Simulation summary

Calculations on Hf6Ga2C in P4/mmm with r2SCAN meta-GGA yield an optical reflectivity at a wavelength of 589 nm of 49.28 %, a n at 589 nm of 3.793, a n at 193 nm of 1.668 and an imaginary refractive index (193 nm) of 2.370.
Calculations on Cu3InO6 in Cmmm with MACE-MPA-0 (machine-learned potential) yield a G_H of 27.55 GPa, a polycrystalline Young's modulus (Hill) of 77.66 GPa, a polycrystalline Poisson's ratio ν (Hill average) of 0.410, a polycrystalline longitudinal sound velocity of 5.416 km s⁻¹, a speed of sound (shear waves, polycrystal) of 2.119 km s⁻¹ and a Debye temperature from elastic constants of 322.9 K.
With PET-OMat-S (machine-learned potential), we obtain for MnNi6Mg in P-6m2 a lowest zone-center optical phonon frequency (negative if imaginary) of 121.1 cm-1.
Calculations on In2Sb2B3N7 in Imm2 with r2SCAN meta-GGA yield a D(E) averaged from about 0.4 eV below to about 0.4 eV above E_F of 0.140 states/eV per atom.
Calculations on Cu2C3S3 in P-1 (at 6 GPa) with HSE06 hybrid DFT yield a D(E) averaged from about 0.4 eV below to about 0.4 eV above E_F of 0.132 states/eV per atom.
With DFT-LDA, we obtain for Ba2AlO4 in I4/mmm (on the lattice of Ba2InO4) a D(E) averaged from about 0.2 eV below to about 0.2 eV above E_F of 0.984 states/eV per atom.
Calculations on NpOSe in P4/nmm (+2.4% uniaxial strain along [100]) with TASK yield a net magnetization of 1.00 μ_B/atom.
Calculations on NbCo4Mo5 in P4/mmm with PET-OMat-S (machine-learned potential) (remark: doubtful: it relaxed to a cell whose proportions differ from the given one's by over 8%) yield an average volume per atom of 14.0 Å³/atom.